PBE predicts that BiLiO$_6$Sn$_2$ (space group R3, No. 146) (at 4 GPa) has a hole conductivity effective mass (directional harmonic mean) of 1.581 m0. PBE+D3(BJ) predicts that ordered In$_{0.375}$Ga$_{0.5}$Al$_{0.125}$Se (space group P3m1, No. 156) (+1% uniaxial strain along [1-100]) has a hole conductivity effective mass (directional harmonic mean) of 0.188 m0, a strain energy E$_s$ of 0.514 meV per atom and a uniaxial stress σ (positive in tension) of 0.703 GPa. PBEsol predicts that RbGaH4 (space group I-4m2) (+1.5% shear strain between [001] and [110]) has a hole conductivity effective mass (directional harmonic mean) of 0.934 m0, a strain energy E$_s$ of 0.011 meV per atom and a shearing stress of 0.028 GPa. LDA gives AlIn$_2$N$_3$ (space group P-3m1, No. 164) (at 8 GPa) (remark: doubtful) a hole conductivity effective mass (directional harmonic mean) of 0.648 m0. r²SCAN predicts that BIn$_4$N$_8$Sc$_3$ (space group P3m1, No. 156) has a hole conductivity effective mass (directional harmonic mean) of 0.523 m0. PBE predicts that Al$_2$CS (space group R3m, No. 160) (-1.2% biaxial strain in the (0001) plane) (remark: doubtful) has a hole conductivity effective mass (directional harmonic mean) of 0.495 m0. r2SCAN+rVV10 predicts that ordered In$_{0.8}$Al$_{0.2}$P (space group R3m, No. 160) (+2% uniaxial strain along [0001], other dimensions held) has a hole conductivity effective mass (directional harmonic mean) of 0.215 m0. PBE gives ordered AlP$_{0.25}$As$_{0.5}$Sb$_{0.25}$ (space group Pmm2, No. 25) a hole conductivity effective mass (directional harmonic mean) of 0.356 m0, a Hill-averaged shear modulus G$_H$ of 38.15 GPa, a Young's modulus (Voigt–Reuss–Hill average) of 95.70 GPa, a Poisson's ratio from the Hill-averaged bulk and shear moduli of 0.254 and a hardness (Vickers, empirical estimate) of 5.760 GPa. PBEsol gives GaN$_3$Y$_2$ (space group P3m1, No. 156) a hole conductivity effective mass (directional harmonic mean) of 2.374 m0, a Hill-averaged shear modulus G$_H$ of 34.02 GPa, a Young's modulus (Voigt–Reuss–Hill average) of 93.45 GPa, a single-crystal elastic constant C11 of 174.2 GPa and a single-crystal elastic constant C12 of 107.3 GPa. PBEsol gives a sheet of CaH2O2 (on the lattice of CdH2O2) a hole conductivity effective mass (directional harmonic mean) of 1.227 m0. r²SCAN predicts that BaO$_9$Sn$_3$Sr$_2$ (space group P4/mmm, No. 123) (+3% biaxial strain in the (001) plane) (remark: doubtful) has a hole conductivity effective mass (directional harmonic mean) of 1.155 m0. PBE gives Zn2As2O7 (space group C2/m) (-1% uniaxial strain along [010]) a hole conductivity effective mass (directional harmonic mean) of 1.618 m0, a strain energy E$_s$ of 0.240 meV per atom and a uniaxial stress σ (positive in tension) of -0.927 GPa. PBEsol+D3(BJ) predicts that Bi$_2$MgO$_6$Sn (space group P4/mmm, No. 123) (remark: doubtful: the gap is so narrow that the bands may be inverted) has a hole conductivity effective mass (directional harmonic mean) of 1.436 m0. r2SCAN+rVV10 predicts that CuS$_3$ScSr (space group Cmcm, No. 63) (on the lattice of SrLuCuS3) has a hole conductivity effective mass (directional harmonic mean) of 0.679 m0. PBEsol predicts that ordered ZnS$_{0.4}$Te$_{0.6}$ (space group R3m, No. 160) (-0.75% uniaxial strain along [1-100]) (remark: doubtful: the gap is so narrow that the bands may be inverted) has a hole conductivity effective mass (directional harmonic mean) of 0.191 m0. PBEsol gives ordered Sc$_{0.5}$In$_{0.5}$N (space group R-3m, No. 166) (+3% uniaxial strain along [0001], other dimensions held) a hole conductivity effective mass (directional harmonic mean) of 0.423 m0, a strain energy E$_s$ of 11.74 meV per atom and a uniaxial stress σ (positive in tension) of 10.29 GPa.